chalcopyrite CuInS$_2$ in #122 by DFT-HSE06 => calculated direct band gap 1.234 eV [measured: band gap 1.53 eV (chalcopyrite)]
HfSSe in #156, lattice fixed to that of MoSSe by optB86b-vdW => density of electronic states g(E) within roughly 0.4 eV on either side of the Fermi level 0.497 states/eV per atom
Cd$_6$Te$_5$Se in #157 by DFT-HSE06 => enthalpy of formation -0.6 eV atom⁻¹
BaAg$_2$Sn$_2$ in #139, biaxially strained by -0.75% in the (100) plane by optB88-vdW => density of electronic states g(E) within roughly 0.2 eV on either side of the Fermi level 0.383 states/eV per atom, strain energy per atom 0.885 meV/atom, direction-averaged in-plane stress σ$_{ip}$ (positive for tension) -0.702 GPa
Lu2In2Se5S in Cm by rVV10 (remark: without LO-TO splitting) => highest phonon wavenumber at q = 0 (without LO–TO splitting) 268 1/cm
TaW5 in Cmmm, -2.4% uniaxial strain along [001] by EAM (force field) => lowest zone-centre optic mode frequency (negative when imaginary) 123.7 1/cm
KBaSrLa$_3$Ca$_6$ in #107 by DFT-PBEsol => average volume per atom 43 A^3/atom
AlPbP in #156 by DFT-r2SCAN => average volume per atom 26 A^3/atom
Sc$_2$AlN$_3$ in #71, at 6 GPa by DFT-PBEsol => average volume per atom 10 A^3/atom
Ta$_5$Pt$_2$ in #139 by SOGGA => enthalpy of formation -0.4 eV atom⁻¹
YWN3 in R3c, -1% uniaxial strain along [11-20] by DFT-HSE06 => calculated electronic band gap 2.4 eV
MgZrIrCo in #216, biaxially strained by +3% in the (110) plane by DFT-PBEsol => lowest zone-centre optic mode frequency (negative when imaginary) 148.3 1/cm
LiSi$_2$P$_3$ in #44 by DFT-r2SCAN => average volume per atom 19 A^3/atom
CoNiZnSn in #119, lattice fixed to that of CoNiZnGe by DFT (LDA) => density of electronic states g(E) within roughly 0.2 eV on either side of the Fermi level 0.554 states/eV per atom, avg. Fermi velocity v$_F$ 4.557 10⁵ m/s, maximum local spin moment 0.000 μ_B
ScSbSe in #129, uniaxial strain ∥ [001]: +4.5% by DFT-PBEsol => calculated electronic band gap 0.0 eV
MoCo in #123, biaxially strained by +2% in the (001) plane by DFT-r2SCAN (remark: without LO-TO splitting) => highest phonon wavenumber at q = 0 (without LO–TO splitting) 230 1/cm
Be$_2$SnSiAs$_4$ in #82 by PET-MAD-S 1.6+D3(BJ) (machine-learned potential) => enthalpy of formation -0.3 eV atom⁻¹
KAlSeTe in I212121 by DFT-PBEsol => lowest zone-centre optic mode frequency (negative when imaginary) 39.03 1/cm, average high-frequency dielectric constant 5.239, n$_{avg}$ (long-wavelength limit, mean over directions) 2.289
La$_2$ScIn$_3$Te$_6$ in #8 by PET-OMat-S (machine-learned potential) => average volume per atom 36 A^3/atom
LiYAuIn in #216, lattice fixed to that of LiYAuAl by HSEsol => calculated electronic band gap 0.4 eV
K$_2$AgF$_3$ in #71 by DFT-r2SCAN => average electron effective mass 0.59 m0
MoNiCuAl in #216, lattice fixed to that of TiNiCuAl by DFT-r2SCAN => magnetic moment 0.4 μB per atom
Sc$_2$SnSiO$_7$ in #8, lattice fixed to that of Sc$_2$SnGeO$_7$ by DFT-PBEsol => lowest zone-centre optic mode frequency (negative when imaginary) 72.16 1/cm, average high-frequency dielectric constant 3.783, n$_{avg}$ (long-wavelength limit, mean over directions) 1.945
Tl2PBi in I-42d by DFT-r2SCAN => volumetric mass density 7.979 g cm⁻³, mean nearest-neighbor separation 2.729 Å, cell length a 6.506 Å, c 12.76 Å, ⟨d⟩ from the Tl site to its 4 NNs 2.808 Å